## OH-terminated amorphous SiO₂ (4.1 OH nm⁻²), reaction O-H* + Hf(OiPr)4 → O-Hf(OiPr)3* + iPrOH (Hf(OiPr)4 = tetraisopropoxohafnium) at a full inhibitor layer of bis(dimethylamino)dimethylsilane (bound by SiMe2(NMe2)2 + H* → SiC4H12N* + C2H7N; 2.1 per nm²), less one molecule per cell,, simulation cell cross-section 1.45 nm²
r2SCAN+rVV10 results
remark: an unconfirmed saddle; one patch of a glass that a learned potential made; the reference layer relaxed to a lower form; the slab has a lower form
Bader partial charge on the reacting H atom in the transition-state structure: 0.63 e
Bader partial charge on the reacting Hf atom in the transition-state structure: 2.65 e